r²SCAN predicts that TiB2 (space group P6/mmm) (AlB2-type structure, in tension along [2-1-10], other stresses relaxed) has a bond length d of the most stretched B–B pair at a tensile strain of 12.5% of 1.910 angstrom, a bond length d of the most stretched B–B pair at a tensile strain of 15% of 1.944 angstrom and a bond length d of the most stretched B–B pair at a tensile strain of 17.5% of 1.978 angstrom.